PBEsol ΔSCF on r²SCAN+rVV10 geometries predicts that a C atom (in C5MoO5; bonded to O and Mo; one of 5 alike) of the adsorbed product of the step Mo(CO)6 → Mo(CO)5* + CO* on clean Al(111) surface (coverage 0.91 × 10¹⁴ cm⁻²) (remark: not checked against measurements; the product may have lower forms) has a chemical shift ΔEb of the C 1s photoelectron line after adding the work function of the surface without adsorbates, taking C attached to O and Mo in gas-phase Mo hexacarbonyl as zero of -3.01 eV.
r²SCAN ΔSCF on r²SCAN+rVV10 geometries gives a C atom (in C5H8O2; bonded to O and 2 C, and to C of the surface) of reacted acetylacetone (enol) (turned into C6H11O2 (with CH3 from the slab, on Si)) on low-cristobalite SiO₂(101) with surface Si–CH₃ species at an areal density of 4.9 nm⁻² (coverage 0.61 × 10¹⁴ cm⁻²) (remark: not checked against measurements; other products may be lower) a C 1s core-level shift relative to C bonded to O and 2 C in gas-phase Hacac (heavy-atom neighbors at 1.31, 1.38 and 1.49 Å) of -1.22 eV, an initial-state part of the C 1s shift (relative to C bonded to O and 2 C in gaseous Hacac, 1.31, 1.38 and 1.49 Å from its heavy neighbours) of -0.52 eV and a final-state (screening) part of the C 1s shift (relative to C bonded to O and 2 C in gaseous Hacac, 1.31, 1.38 and 1.49 Å from its heavy neighbours) of -0.70 eV.
HSE06 ΔSCF on r²SCAN+rVV10 geometries gives a C atom (in C4F5; bonded to 2 C and F) of reacted hexafluorobutadiene (split into C4F5 (on Si) and F (on Si)) on OH/H-terminated Si(100)-(2×1) (one of each per dimer, all OH on the same side of the dimer row) (coverage 0.85 × 10¹⁴ cm⁻²) (remark: not checked against measurements; other products may be lower) a core-level C 1s binding-energy shift (relative to C bonded to 2 C and F in gaseous C4F6) of -2.02 eV.
PBEsol ΔSCF on r²SCAN+rVV10 geometries gives a C atom (bonded to O, and to N and Si of the surface) of intact adsorbed CO on clean β-Si₃N₄(0001) slab (coverage 0.67 × 10¹⁴ cm⁻²) (remark: not checked against measurements; the surface is metastable, as it has a lower form; less sure, as electrons probably drifted into a level that the hole pulls down) an EB(C 1s) − EB(C 1s, C bonded to O in CO gas) of -3.46 eV.